Calculated properties

Compound  Case  Method  Remark  Solute segregation energy from the preferred site in bulk iridium (negative for binding) [eV]
Cl GB diffusion in fcc Ir (along the Σ3(112)[1-10] STGB)  -  GGA-PBEsol  the same calculation in r2SCAN missed its lab check  -1.61
O diffusion along the coincidence interface of Ir(111) with bcc Ta(110)  matched at 6:5 surface cells, rotated by 19.5°, Ta strained by 0.8% and -1.3%  r²SCAN  this method missed its lab check; an idealized interface; metastable, as the host can rebuild around the defect; the defect probably lies lower away from the interface  -2.97